Calculated properties

* CaAg2Ge2 (101) (space group I4/mmm, #139): DFT-PBEsol surface energy γ 0.94 J/m2
* Li3ScIn4 (10-11) (space group R-3m, #166): DFT-r2SCAN surface energy γ 0.80 J/m2
* Ag2CdSnTe4 (001) (space group I-42m, #121): r2SCAN+rVV10 (remark: may be polar) surface energy γ 0.77 J/m2
* Zn2InGaO5 (space group P63/mmc), (11-20) surface: DFT-r2SCAN surface energy γ 1.23 J/m2
* Sc4NiAu3 (001) (space group P4/mmm, #123), no spin: DFT-r2SCAN surface energy γ 1.51 J/m2
* Cs12Rb3Au4 (310) (space group Im-3m, #229): DFT-r2SCAN (remark: perhaps lowered by a distortion) surface energy γ 0.10 J/m2
* alpha-pentatantalum trisilicide (321): DFT-r2SCAN surface energy γ 2.66 J/m2
* anti-CdI2-type dititanium oxide (01-12): DFT-r2SCAN surface energy γ 2.00 J/m2
* CaCu3Fe2Sb2O12 (space group Pn-3), (100) surface: r2SCAN+U+rVV10 (remark: may be polar) surface energy γ 1.63 J/m2
* CaLaMgTaO6 (110) (space group P2_1, #4): DFT-r2SCAN surface energy γ 1.47 J/m2
* CuCd2GaTe4 (space group I-42m), (101) surface: DFT-r2SCAN surface energy γ 0.36 J/m2
* Ag2ZnGeSe2S2 (120) (space group Pmn2_1, #31): DFT-r2SCAN surface energy γ 0.23 J/m2
* Ti6CrCo5 (010) (space group Cmmm, #65): DFT-r2SCAN surface energy γ 2.31 J/m2
* ordered AlSb0.25As0.75 (110) (space group P-43m, #215): r2SCAN+rVV10 surface energy γ 0.88 J/m2
* orthorhombic lithium gallium selenide (010): DFT-r2SCAN surface energy γ 0.41 J/m2
* NaSrLaF6 (10-10) (space group P3, #143): DFT-r2SCAN surface energy γ 0.63 J/m2